Q: What does PBEsol+SOC give for Co2Pt2PdNi (P4mm) (-1.5% biaxial strain in the (001) plane)?
A: The net magnetic moment μ is 0.88 Bohr magnetons per atom.

Q: What does PBEsol give for PtGe3Ni2Si3 (Amm2) (at 16 GPa)?
A: The mean atomic volume is 13.2 A^3/atom.

Q: What does PBEsol give for In2GaFe5 (P4/mmm)?
A: The mean atomic volume is 13.6 A^3/atom.

Task: estimate the LDA result for FeTl2BiO6 (R3) (remark: not the ground state).
Answer: net magnetic moment μ 0.49 Bohr magnetons per atom

Q: What does HSE06 give for Zn3BN3 (P4/mmm)?
A: The near-Fermi-level density of states (DOS, window half-width ≈ 0.2 eV) is 0.022 states/eV per atom.

Q: What does HSE06 give for MnCo2InN (P4/mmm)?
A: The maximum site-projected spin moment is 3.646 μB.

Task: estimate the GAM result for SrAuCu4 (P-6m2).
Answer: ΔEf 0.02 eV/atom

Task: estimate the HSE06 result for TaNa2CsSe3O (Cm).
Answer: a-axis length 9.405 angstrom, lattice constant b 10.40 angstrom, c-axis lattice parameter 6.122 angstrom, crystallographic density Dx 4.255 g/cm3, average nearest-neighbor distance 2.365 angstrom and β (conventional cell) 127.0 degrees

Task: estimate the PET-OMAD-S (machine-learned potential) result for Sc6NiPt3Cu6 (P-6) (at 1.5 GPa).
Answer: mean atomic volume 16.1 A^3/atom

Task: estimate the MACE-MPA-0 (machine-learned potential) result for IrCaSr2Se6 (P21/c).
Answer: ΔEf -1.08 eV/atom

Q: What does vdW-DF-C09 give for Pb2CdO3 (I4/mmm)?
A: The orientationally averaged effective hole mass (harmonic average) is 0.468 mₑ, the elastic stiffness c11 is 146.1 GPa, the elastic stiffness c12 is 73.82 GPa, the elastic stiffness c13 is 42.91 GPa and the elastic stiffness c33 is 64.78 GPa.

Task: estimate the r2SCAN result for SnMn7 (Fm-3m).
Answer: near-Fermi-level density of states (DOS, window half-width ≈ 0.2 eV) 0.946 states/eV per atom, spin polarization near EF -67.61 % and maximum site-projected spin moment 3.876 μB

Q: What does SevenNet-l3i5 (machine-learned potential) give for MgGaSiN3 (Cc) (+2% biaxial strain in the (001) plane)?
A: The mean atomic volume is 11.5 A^3/atom.

Task: estimate the r2SCAN result for Ni4RuSi5 (Cmmm) (remark: doubtful: it includes the strain energy of another functional's geometry).
Answer: ΔEf -0.28 eV/atom

Q: What does r2SCAN+D3(BJ) give for Bi2SrS4 (R-3m) (R-3m order with 40% unlike pairs)?
A: The mean atomic volume is 26.5 A^3/atom.

Q: What does r2SCAN give for BaKSb (P-62m)?
A: The ΔEf is -0.96 eV/atom.